{"compound": "GaN: GaN with 1 Mg, 2 O and 1 H added, and 1 N removed, in charge state −2, structure 6de7c2", "method": "PBEsol", "energy from the start [eV]": -1.32}
{"compound": "Si: the Si(001) surface with 1 B and 2 Ga added, structure cbd3f9", "method": "DFT (r2SCAN)", "energy from the start [eV]": -0.15}
{"compound": "HfO2: polar orthorhombic HfO2 with 1 N, 1 Zr and 3 H added, and 1 Hf and 1 O removed, in charge state +2, structure 8818d4", "method": "PBEsol", "energy from the start [eV]": -0.08}
{"compound": "BN: monolayer hexagonal BN with 1 C, 1 O and 1 H added, and 1 B and 2 N removed, structure 02f426", "method": "PBEsol", "energy from the start [eV]": -1.45}
{"compound": "SiO2: α-quartz with 2 O added, structure b89a30", "method": "PBEsol", "energy from the start [eV]": -3.15}
{"compound": "Al2O3: α-Al2O3 with 1 Cl and 1 N added, and 3 O removed, structure 4f1c10", "method": "DFT (r2SCAN)", "energy from the start [eV]": -0.08}
{"compound": "SiC: 4H-SiC with 2 C and 3 O added, in charge state −1, structure 5bd6dd", "method": "DFT (r2SCAN)", "energy from the start [eV]": -5.68}
{"compound": "MoS2: monolayer MoS2 with 2 O and 2 H added, and 2 S removed, structure 6eaf90", "method": "PBEsol", "energy from the start [eV]": -3.17}
{"compound": "Ru: the Ru(0001) surface with 1 N, 1 O, 1 Ru and 1 H added, structure ed7a19", "method": "PBEsol", "energy from the start [eV]": -1.54}